Calculated properties

With B2GP-PLYP-D3(BJ)//ωB97X-D3(BJ), we obtain for the reaction BOI(g) → BO(g) + I(g) (remark: not checked against measurements) a bond dissociation energy (BDE) at 0 K of 3.59 eV. With B2GP-PLYP-D3(BJ)//ωB97X-D3(BJ), we obtain for the reaction CH$_{2}$I(g) → CH$_{2}$(g) + I(g) (remark: not checked against measurements) a bond dissociation energy (BDE) at 0 K of 2.73 eV. Calculations on the reaction FNO(g) → NF(g) + O(g) with ωB97M-V//ωB97X-D3(BJ) (remark: not checked against measurements) yield a bond dissociation energy (BDE) at 0 K of 5.78 eV. Calculations on the gas-phase dissociation HfCl2(NEtMe) → HfCl(NEtMe) + Cl with r²SCAN-D4//ωB97X-D3(BJ) (remark: not checked against measurements; the spin-orbit correction may lower a closed shell slightly too much) yield a bond dissociation energy (BDE) at 0 K of 5.44 eV. With r²SCAN-D4//ωB97X-D3(BJ), we obtain for the gas-phase dissociation Hf(OMe)3 → Hf(OMe)2 + OCH3 (remark: not checked against measurements) a bond dissociation energy (BDE) at 0 K of 5.19 eV. Calculations on the reaction GeClBr$_{2}$(g) → GeBr$_{2}$(g) + Cl(g) with CCSD(T)//ωB97X-D3(BJ) (remark: not checked against measurements) yield a bond dissociation energy (BDE) at 0 K of 1.98 eV. Calculations on the gas-phase dissociation HCOOMe → O2CH + CH3 (parent molecule: methyl formate) with PBE0-D3(BJ)//ωB97X-D3(BJ) (remark: not checked against measurements) yield a bond dissociation energy (BDE) at 0 K of 3.67 eV. With r²SCAN-D4//ωB97X-D3(BJ), we obtain for the reaction GeBr$_{2}$(g) → GeBr(g) + Br(g) (remark: not checked against measurements) a bond dissociation energy (BDE) at 0 K of 3.51 eV. With r²SCAN-D4//ωB97X-D3(BJ), we obtain for the gas-phase dissociation SnH3(NHMe) → SnH2(NHMe) + H (remark: not checked against measurements) a bond dissociation energy (BDE) at 0 K of 2.86 eV. With ωB97M-V//ωB97X-D3(BJ), we obtain for the reaction RuH$_{2}$F(g) → RuHF(g) + H(g) (remark: not checked against measurements; a species has a lower, rearranged form; a ground state's spin is unsure) a bond dissociation energy (BDE) at 0 K of 2.45 eV. With r²SCAN-D4//ωB97X-D3(BJ), we obtain for the gas-phase dissociation SiH(NsBu2) → SiH + NsBu2 (remark: not checked against measurements) a bond dissociation energy (BDE) at 0 K of 3.74 eV. With r²SCAN-D4//ωB97X-D3(BJ), we obtain for the gas-phase dissociation SnMe(NMe2)2 → SnMe(NMe2) + NMe2 (remark: not checked against measurements) a bond dissociation energy (BDE) at 0 K of 1.02 eV. Calculations on the gas-phase dissociation FeCp(CO) → FeCp + CO with r²SCAN-D4//ωB97X-D3(BJ) (remark: not checked against measurements; a ground state's spin is unsure) yield a bond dissociation energy (BDE) at 0 K of 2.30 eV. With r²SCAN-D4//ωB97X-D3(BJ), we obtain for the reaction CoF(CO)(g) → Co(CO)(g) + F(g) (remark: not checked against measurements) a bond dissociation energy (BDE) at 0 K of 5.57 eV. With PBE0-D3(BJ)//ωB97X-D3(BJ), we obtain for the gas-phase dissociation AlMe(NH2)2 → AlMe(NH2) + NH2 (remark: not checked against measurements) a bond dissociation energy (BDE) at 0 K of 4.40 eV. Calculations on the gas-phase dissociation TiMeF → TiMe + F with r²SCAN-D4//ωB97X-D3(BJ) (remark: not checked against measurements) yield a bond dissociation energy (BDE) at 0 K of 6.40 eV. Calculations on the gas-phase dissociation BiMe2 → BiMe + CH3 with ωB97M-V//ωB97X-D3(BJ) (remark: not checked against measurements) yield a bond dissociation energy (BDE) at 0 K of 1.81 eV. With ωB97M-V//ωB97X-D3(BJ), we obtain for the gas-phase dissociation SiEtCl2 → SiCl2 + C2H5 (remark: not checked against measurements) a bond dissociation energy (BDE) at 0 K of 1.75 eV. Calculations on the reaction OsBr$_{3}$(g) → OsBr$_{2}$(g) + Br(g) with r²SCAN-D4//ωB97X-D3(BJ) (remark: not checked against measurements) yield a bond dissociation energy (BDE) at 0 K of 3.17 eV. With r²SCAN-D4//ωB97X-D3(BJ), we obtain for the gas-phase dissociation LaHCl2 → LaCl2 + H (remark: not checked against measurements) a bond dissociation energy (BDE) at 0 K of 2.79 eV. Calculations on the gas-phase dissociation HfH(NMe2)2 → Hf(NMe2)2 + H with PBE0-D3(BJ)//ωB97X-D3(BJ) (remark: not checked against measurements) yield a bond dissociation energy (BDE) at 0 K of 3.04 eV. Calculations on the reaction SnBr$_{2}$I(g) → SnBr$_{2}$(g) + I(g) with r²SCAN-D4//ωB97X-D3(BJ) (remark: not checked against measurements) yield a bond dissociation energy (BDE) at 0 K of 1.03 eV. With B2GP-PLYP-D3(BJ)//ωB97X-D3(BJ), we obtain for the gas-phase dissociation ZrF(NH2) → ZrF + NH2 (remark: not checked against measurements; a ground state's spin is unsure; spin-contaminated) a bond dissociation energy (BDE) at 0 K of 4.30 eV. Calculations on the gas-phase dissociation GaCl3(AsH3) → GaCl3 + AsH3 with CCSD(T)//ωB97X-D3(BJ) (remark: not checked against measurements) yield a bond dissociation energy (BDE) at 0 K of 0.52 eV.